Calculated properties

Crystal & Space group & Case & Method & Remark & Result \\
\hline
amorphous In-Ga oxide (In:Ga = 3:1) & - & In atom (bonded to 6 O; 3.82 Å from the defect) at an O vacancy holding one H (charge +1; as H on metal; the missing O was bonded to 2 In and 2 Ga; nearest metals Ga at 2.0 Å, In at 2.1 Å, Ga at 2.3 Å, In at 2.7 Å and Ga at 3.3 Å) & DFT-r2SCAN & such values missed their lab check, which had only other elements; a learned potential made the glass & quadrupole coupling C_Q of ¹¹⁵In 311 MHz; field-gradient asymmetry η 0.72 \\
InGaZnO$_4$ with an amorphous structure & - & O atom (bonded to 1 In, 1 Ga and 1 Zn; 3.88 Å from the defect) at an O vacancy holding one H (charge +1; as H on metal; the missing O was bonded to 2 In, 1 Ga and 1 Zn; nearest metals In at 2.0 Å, Zn at 2.1 Å, Ga at 2.2 Å, In at 2.8 Å and Zn at 3.2 Å) & DFT-r2SCAN & such values missed their lab check; a learned potential made the glass & quadrupole coupling C_Q of ¹⁷O 5.49 MHz; field-gradient asymmetry η 0.64 \\
freestanding ZrO$_2$ membrane with (100) faces and 7 cation layers, derived from the polar oIII polymorph (Pca2_1) & - & bulk P ∥ c, clean slab & r2SCAN+rVV10 & not checked against measurements & spacing between cation layers 1 and 2 (counted from the surface, mean of both faces) 2.670 Å; spacing between cation layers 2 and 3 (counted from the surface, mean of both faces) 2.658 Å; spacing between cation layers 3 and 4 (counted from the surface, mean of both faces) 2.649 Å \\
NH$_2$/NH-terminated amorphous Si$_3$N$_4$ (4.3 NH$_2$/nm², 4.3 NH/nm²) & - & Mo(C6H6)2 adsorbed on a full inhibitor layer of acetic acid (bound by AcOH + NH2* → C2H3O2* + NH3; 4.3 per nm²), less one molecule per cell,, 1.16 nm² supercell & ωB97M-V//r2SCAN+rVV10 & not checked against measurements; a structure isn't fully relaxed; one patch of a glass that a learned potential made; the slab has a lower form & molecular adsorption energy (negative if bound) -0.95 eV \\
otherwise clean Si(001)-2×1 with one C atom in the nearest like top site not bonded to the site & - & reaction BH2* → BH* + H* (decomposition of an adsorbed fragment; the group's H moves to a surface Si atom that is three or more bonds from its site, and its B atom bonds to a surface Si atom that is bonded to its site) at the two atoms of one dimer (Si-BH2 and Si-H), 2.36 nm² surface cell & transition-state theory on r2SCAN+rVV10 & this method missed its lab check on barriers; the reference surface relaxed to a lower form; the surface rearranged as it relaxed & log10 of the rate constant of crossing the barrier in s⁻¹ (400 °C) 4.9; log10 of the rate constant of crossing the barrier in s⁻¹ (600 °C) 6.8; log10 of the rate constant of crossing the barrier in s⁻¹ (800 °C) 7.9; log10 of the rate constant of crossing the barrier in s⁻¹ (1000 °C) 8.8 \\
ligand exchange reaction [Pt(NH$_3$)$_3$(H$_2$O)]²⁺ + NH$_3$ → [Pt(NH$_3$)$_4$]²⁺ + H$_2$O in water & - & - & DLPNO-CCSD(T)/CBS//B3LYP-D4 plus ωB97M-V/SMD solvation with no outer waters & the same calculation in ωB97M-V/SMD missed its lab check; the method's mean absolute error on like measurements is 9.5 log units & log10 of the binding constant at 25 °C 12.6 \\
appearance of Cl⁺ from gaseous NbFCl under electron impact (co-products: NbF + 2 e⁻) & - & - & r2SCAN-D4//ωB97X-D3(BJ) & not checked against measurements & thermochemical threshold energy at 0 K 18.12 eV \\
gaseous GaBr3 & - & name: gallium tribromide & ωB97M-V without VV10//ωB97X-D3(BJ) & - & dipole moment 0.01 D \\
gaseous Ge(O)H⁺ & - & singlet, rearranged, cation of: hydridooxogermanium & ωB97X-D3(BJ) & - & Ge-O distance 1.664 Å; Ge-H distance 2.629 Å; H-Ge-O angle 0 degrees \\
clean TiN(100) & - & tricarbonyl(trimethylenemethane)ruthenium adsorbed on a full inhibitor layer of pyrrole (bound by pyrrole → C4H4N* + ½ H2; 3.9 per nm²), 1.78 nm² supercell & rev-vdW-DF2//r2SCAN+rVV10 & not checked against measurements; its electronic state is in doubt & molecular adsorption energy (negative if bound) -0.80 eV \\
unsupported (11$\bar{2}$0) slab of corundum-type α-Al$_2$O$_3$ (space group R$\bar{3}$c) containing 6 cation layers & - & Miller indices referred to a 4.8 × 4.8 × 13.0 Å cell, 5 H$_2$O adsorbed per 36 Å² surface cell on each side & one-shot HSE06 on r2SCAN+rVV10 orbitals and geometries & not checked against measurements; some molecules are loosely bound and turn easily; sensitive to the arrangement of H; the k-mesh can miss a band edge & ionisation energy (mean of both faces) 7.98 eV; electron affinity (mean of both faces) 1.00 eV; calculated band gap (counting any surface states) 6.98 eV \\
wurtzite BeO & - & point defect $\mathrm{H_{i}}$, charge -1, atom: Be with 4 O at 1.58 to 1.67 Å, 3.2 Å from the defect & HSE06 ΔSCF on r2SCAN geometries & such values missed their lab check, which had only other elements & core-level Be 1s binding-energy shift (relative to the perfect crystal) -0.75 eV \\
Rh/Rh(111), single adatom at a B-type step & - & - & r2SCAN+rVV10 & the slab's magnetism may be an artefact & energy at the step's foot relative to the terrace -0.982 eV \\
tin on the indium site with added hydrogen near the interface of a-HfO$_2$ on a-In$_3$GaZn$_2$O$_8$ & - & z = 6.6 Å into amorphous In$_3$GaZn$_2$O$_8$, with z = 0 at interface 1 & HISS & one site in one model; shallow levels aren't counted & stable charge across the gap of amorphous In3GaZn2O8 2 e \\
amorphous indium gallium zinc oxide with an atomic ratio of In:Ga:Zn = 3:1:2 & - & O atom (neighbours In at 2.09 Å (which has 6 O), Zn at 2.15 Å (5 O), In at 2.21 Å (6 O), In at 2.29 Å (6 O)), defect-free quenched configuration #7 & r2SCAN ΔSCF & not checked against measurements; a learned potential made the glass & core-level O 1s binding-energy shift (relative to its element's mean in the defect-free film) -0.48 eV \\
ScAl$_3$ & Pm$\bar{3}$m & free-standing (100) slab, 1.02 nm thick,, 5 atomic layers, Al-terminated on both sides, ordered F adlayer of 6 atoms/nm² on the top surface & DFT-r2SCAN & not checked against measurements & adsorption energy per F atom (against ½ F2, negative if bound, without zero-point energy) -4.41 eV \\
wurtzite AlN(0001) thin-film capacitor with its top and bottom W(111) electrodes shorted together & - & t$_{FE}$ = 8 cation layers, W (bcc) strained to the FE, abrupt interfaces, single domain & r2SCAN+rVV10 & the same calculation in HSE06 missed its lab check & electron barrier (interface that the polarization points away from) 2.78 eV; electron barrier (interface that the polarization points toward) 2.54 eV; hole barrier (interface that the polarization points away from) 2.15 eV; hole barrier (interface that the polarization points toward) 2.39 eV \\
vapor-phase ligand metathesis of ZnCl$_2$ with Al(CH$_3$)$_3$ giving Zn(CH$_3$)Cl and Al(CH$_3$)$_2$Cl & - & - & ωB97X-D3(BJ) & - & reaction entropy at 298 K and 1 bar 11.7 J/(mol K); zero-point contribution to the reaction enthalpy 2.6 kJ/mol \\
m-HfO$_2$ & - & point defect $\mathrm{Au_{Hf}}$, net magnetization 0 μB (q = -1), 1 μB (q = -2) & DFT-HSE06 & such energies were too low in their lab check & vertical emission energy if radiative (electron capture at charge -1) 0.94 eV; vertical photoionization energy (electron release from charge -2) 3.67 eV \\
amorphous In-Ga-Zn oxide (In:Ga:Zn = 1:3:2) & - & O atom (bonded to 2 Ga and 1 Zn; 3.84 Å from the defect) at interstitial H (charge -1; as H on metal; nearest metals In at 1.8 Å, Zn at 2.0 Å, In at 2.8 Å, Ga at 2.9 Å and Zn at 3.2 Å) & DFT-r2SCAN & not checked against measurements; a learned potential made the glass; usually not the lowest form at this charge; without the cell's charged background, about 0.2 eV higher per unit of positive charge; with the core hole its sign may differ & initial-state O 1s binding-energy shift (relative to its element's mean in the defect-free film) -0.33 eV; initial-state O 1s binding-energy shift (relative to the same atom without the defect) 0.02 eV \\
Zr(N(CH3)2)2 adsorbed on Si-terminated ZrSi2(021) (axes c < a < b) & - & - & rev-vdW-DF2 & - & net Bader charge on the adsorbate 0.60 e; work function change on adsorption (one adsorbate per 0.92 nm²) -1.33 eV; highest harmonic wavenumber of the adsorbate 2997 cm-1 \\
Mo$_2$C & Pbcn & aluminum diffusing by the vacancy mechanism, Mo-site substitution plus Mo vacancy, a < c < b cell convention & DFT-r2SCAN & this method missed its lab check & activation energy of diffusion at a fixed vacancy concentration 2.52 eV \\
Al(EtCp)Cl adsorbed on Al/Ni-terminated NiAl(110) & - & - & rev-vdW-DF2 & this method missed its lab check & formation energy (against Al(s), CH4(g), HCl(g) and H2(g)) 4.22 eV \\
gaseous MgBr(OH) & - & name: bromo(hydroxo)magnesium & ωB97M-V//ωB97X-D3(BJ) & - & Mg 3s share of the extra electron's orbital in the relaxed anion 62 %; Br 4p share of the extra electron's orbital in the relaxed anion 7 %; share of the extra electron's orbital in the relaxed anion that lies outside the free atoms' occupied shells 24 %; root-mean-square radius of the extra electron's orbital in the relaxed anion 2.4 Å \\